{"formula": "Na2MnNpS4", "sg": "P2/m", "xc": "r²SCAN", "minimum manganese–sulfur bond distance d_min [angstrom]": 2.63, "minimum neptunium–sulfur bond distance d_min [angstrom]": 2.65, "minimum sodium–sulfur bond distance d_min [angstrom]": 2.86}
{"formula": "As2BiSn", "sg": "#166", "xc": "r2SCAN+rVV10", "minimum tin–arsenic bond distance d_min [angstrom]": 2.87, "minimum bismuth–arsenic bond distance d_min [angstrom]": 2.98}
{"formula": "NiRhRu", "sg": "#12", "xc": "r²SCAN", "minimum Ru–Ru interatomic distance [angstrom]": 2.56, "minimum nickel–ruthenium bond distance d_min [angstrom]": 2.58, "minimum Rh–Rh interatomic distance [angstrom]": 2.60}
{"formula": "BaPtSeO6", "sg": "P312", "xc": "r²SCAN", "minimum selenium–oxygen bond distance d_min [angstrom]": 1.82, "minimum platinum–oxygen bond distance d_min [angstrom]": 2.01, "minimum barium–oxygen bond distance d_min [angstrom]": 2.66}